Calculated properties

## TiTaGaAl [Pmmm]
vdW-DF-cx results
D(E) averaged from about 0.2 eV below to about 0.2 eV above EF: 0.561 states/eV per atom
average electron speed at the Fermi level: 5.053 10⁵ m/s

## cubic WPbO₃ [#221]
DFT (LDA) results
D(E) averaged from about 0.2 eV below to about 0.2 eV above EF: 0.394 states/eV per atom

## tetragonal AgPdMg₂ [#123]
DFT (r2SCAN) results
D(E) averaged from about 0.2 eV below to about 0.2 eV above EF: 0.328 states/eV per atom
isotropic shear modulus μ (Hill approximation): 31.96 GPa
VRH Young's modulus: 85.12 GPa
C11: 105.7 GPa
C12: 76.10 GPa
C13: 74.95 GPa

## tetragonal CuNiAg₂ [#123]
r2SCAN+rVV10 results
D(E) averaged from about 0.2 eV below to about 0.2 eV above EF: 0.514 states/eV per atom
average electron speed at the Fermi level: 5.672 10⁵ m/s

## orthorhombic TiPTe [#71]
HISS+SOC results
D(E) averaged from about 0.2 eV below to about 0.2 eV above EF: 0.082 states/eV per atom

## orthorhombic AlCo₃Mn₂ [#65], +0.75% (100) biaxial strain
hybrid DFT (HSE06) results
D(E) averaged from about 0.2 eV below to about 0.2 eV above EF: 0.433 states/eV per atom
spin polarisation in the vicinity of the Fermi level: -35.36 %
largest on-site spin moment: 3.916 Bohr magnetons
strain energy Es: 1.208 meV/atom
average in-plane stress (tensile positive): 1.249 GPa

## orthorhombic BiAuOSe [#67], fixed AuBiOS cell
WC results
D(E) averaged from about 0.2 eV below to about 0.2 eV above EF: 0.044 states/eV per atom

## ZrGeSb [P4/nmm], +2% uniaxial strain along [001]
r2SCAN+SOC results
D(E) averaged from about 0.2 eV below to about 0.2 eV above EF: 0.334 states/eV per atom
strain energy Es: 4.844 meV/atom
uniaxial normal stress (compression negative): 3.606 GPa

## HfWNb2C4 [Pmmm]
WC results
D(E) averaged from about 0.2 eV below to about 0.2 eV above EF: 0.337 states/eV per atom

## tetragonal ZnCuV₄ [#123]
hybrid DFT (HSE06) results
D(E) averaged from about 0.2 eV below to about 0.2 eV above EF: 0.481 states/eV per atom

## hexagonal WZrGe [#189], fixed TiWGe cell
revTPSS results
D(E) averaged from about 0.2 eV below to about 0.2 eV above EF: 0.855 states/eV per atom

## L21 AlNi₂Ta, +0.5% (001) biaxial strain
DFT (r2SCAN) results
D(E) averaged from about 0.2 eV below to about 0.2 eV above EF: 0.550 states/eV per atom
average electron speed at the Fermi level: 3.833 10⁵ m/s
strain energy Es: 0.296 meV/atom
average in-plane stress (tensile positive): 0.807 GPa

## tetragonal Mo₂RuNb₂ [#139]
HSE03 results
D(E) averaged from about 0.2 eV below to about 0.2 eV above EF: 0.560 states/eV per atom

## tetragonal Au₂VNb [#123], +0.75% (110) biaxial strain
DFT (LDA) results
D(E) averaged from about 0.2 eV below to about 0.2 eV above EF: 1.153 states/eV per atom
average electron speed at the Fermi level: 3.389 10⁵ m/s

## orthorhombic GaAu₃Ca₂ [#25], fixed Ba₂Au₃Ga cell
DFT (r2SCAN) results
remark: doubtful
D(E) averaged from about 0.2 eV below to about 0.2 eV above EF: 0.512 states/eV per atom

## cubic ordered RuGa₀.₅Al₀.₅ [#225]
DFT (LDA) results
D(E) averaged from about 0.2 eV below to about 0.2 eV above EF: 0.797 states/eV per atom
average electron speed at the Fermi level: 5.215 10⁵ m/s

## hexagonal boron monoselenide (BSe) [#186]
DFT (LDA) results
D(E) averaged from about 0.2 eV below to about 0.2 eV above EF: 0.373 states/eV per atom
average electron speed at the Fermi level: 6.274 10⁵ m/s

## orthorhombic CoYC₂ [#38]
hybrid DFT (HSE06) results
D(E) averaged from about 0.2 eV below to about 0.2 eV above EF: 0.172 states/eV per atom
average electron speed at the Fermi level: 3.237 10⁵ m/s

## monoclinic Au₄MnTi [#12]
DFT (r2SCAN) results
D(E) averaged from about 0.2 eV below to about 0.2 eV above EF: 0.394 states/eV per atom
spin polarisation in the vicinity of the Fermi level: 23.92 %
largest on-site spin moment: 4.341 Bohr magnetons

## tetragonal Au₃Ta [#123]
DFT (r2SCAN) results
D(E) averaged from about 0.2 eV below to about 0.2 eV above EF: 0.519 states/eV per atom
average electron speed at the Fermi level: 6.716 10⁵ m/s

## cubic Ir₇Zr [#225]
r2SCAN+SOC results
D(E) averaged from about 0.2 eV below to about 0.2 eV above EF: 0.712 states/eV per atom

## alpha-Ti [P63/mmc], +4.5% shear strain between [11-20] and [1-100]
DFT (LDA) results
D(E) averaged from about 0.2 eV below to about 0.2 eV above EF: 1.188 states/eV per atom
average electron speed at the Fermi level: 2.680 10⁵ m/s
strain energy Es: 4.168 meV/atom
σ_shear: 1.421 GPa

## rhombohedral Ga₅N₂PAs₂ [#160]
DFT-PBEsol results
D(E) averaged from about 0.2 eV below to about 0.2 eV above EF: 0.060 states/eV per atom

## orthorhombic PdPtZr₂ [#38]
hybrid DFT (HSE06) results
D(E) averaged from about 0.2 eV below to about 0.2 eV above EF: 0.363 states/eV per atom
average electron speed at the Fermi level: 4.668 10⁵ m/s

## tetragonal NbTiSc₂Ge₂ [#115]
WC results
D(E) averaged from about 0.2 eV below to about 0.2 eV above EF: 0.853 states/eV per atom

## tetragonal NbZrSe₄ [#119], [001] axis strained uniaxially by -0.5%
DFT (LDA) results
D(E) averaged from about 0.2 eV below to about 0.2 eV above EF: 0.372 states/eV per atom
strain energy Es: 0.153 meV/atom
uniaxial normal stress (compression negative): -0.384 GPa

## cubic InY₃N [#221]
DFT (r2SCAN) results
D(E) averaged from about 0.2 eV below to about 0.2 eV above EF: 0.396 states/eV per atom
unscreened plasma energy averaged over polarisation directions: 3.150 eV
⟨ρλ⟩ (orientational average): 22.83 10⁻¹⁶ Ω m²

## SrRh2P2 [I4/mmm]
DFT (LDA) results
D(E) averaged from about 0.2 eV below to about 0.2 eV above EF: 0.561 states/eV per atom

## inverse perovskite InSc₃N, [111] axis strained uniaxially by -1%
DFT (r2SCAN) results
D(E) averaged from about 0.2 eV below to about 0.2 eV above EF: 0.471 states/eV per atom
strain energy Es: 1.189 meV/atom
uniaxial normal stress (compression negative): -2.199 GPa

## rhombohedral Sc₂NO [#166]
DFT (r2SCAN) results
D(E) averaged from about 0.2 eV below to about 0.2 eV above EF: 0.272 states/eV per atom
average electron speed at the Fermi level: 6.639 10⁵ m/s
unscreened plasma energy averaged over polarisation directions: 5.749 eV
in-plane Drude plasma frequency: 6.047 eV
free-carrier plasma energy in the c direction: 5.103 eV
⟨ρλ⟩ (orientational average): 10.95 10⁻¹⁶ Ω m²

## hexagonal Al₅Mg [#187]
PBEsol+D3 results
D(E) averaged from about 0.2 eV below to about 0.2 eV above EF: 0.422 states/eV per atom

## tetragonal AuZr₂Y [#99]
DFT-PBEsol results
D(E) averaged from about 0.2 eV below to about 0.2 eV above EF: 1.052 states/eV per atom
average electron speed at the Fermi level: 2.459 10⁵ m/s
isotropic shear modulus μ (Hill approximation): 37.40 GPa
VRH Young's modulus: 98.07 GPa
C11: 139.2 GPa
C12: 49.93 GPa